Calculated properties

PdCo2Sn4 [R-3m]
functional: SevenNet-0 (machine-learned potential)
bulk modulus: 115 GPa

intermetallic Ca<sub>2</sub>PtPd [P4/mmm]
functional: PET-OMat-S (machine-learned potential)
bulk modulus: 63 GPa

MoNbSe<sub>3</sub>Te [P3m1]
functional: rVV10
bulk modulus: 46 GPa

Y<sub>2</sub>SiSe [I4<sub>1</sub>/amd]
functional: PBEsol
bulk modulus: 77 GPa

intermetallic Lu<sub>2</sub>CuAl<sub>3</sub> [P3m1]
functional: PBEsol
bulk modulus: 81 GPa

intermetallic SrMg<sub>5</sub> [P6/mmm]
functional: HISS
bulk modulus: 30 GPa

Al<sub>3</sub>GaN<sub>2</sub>P<sub>2</sub> [Pm]
functional: PBEsol
bulk modulus: 127 GPa

intermetallic ZrCdGa<sub>2</sub> [P4/mmm]
functional: PBEsol
bulk modulus: 105 GPa

Ti6Cd2Cu [Fmmm]
functional: MACE-MPA-0 (machine-learned potential)
bulk modulus: 106 GPa

InGa5P3Sb3 [P3m1]
functional: PET-OMat-S (machine-learned potential)
bulk modulus: 51 GPa

Na4CaSb2 [R-3m]
functional: PBEsol
bulk modulus: 26 GPa

CdCaOS [P6<sub>3</sub>mc]
functional: MACE-MPA-0+D3(BJ) (machine-learned potential)
bulk modulus: 72 GPa

Sr2Ag2CoO2S2 [I4/mmm]
functional: MACE-MPA-0 (machine-learned potential)
bulk modulus: 57 GPa

Cd2Si2PAs3 [C2]
functional: PBEsol
bulk modulus: 71 GPa

calcium mercury oxide Ca<sub>2</sub>HgO<sub>3</sub> [R-3m]
functional: PBEsol
bulk modulus: 90 GPa

MgHfFe4 [F-43m]
functional: PBEsol
bulk modulus: 167 GPa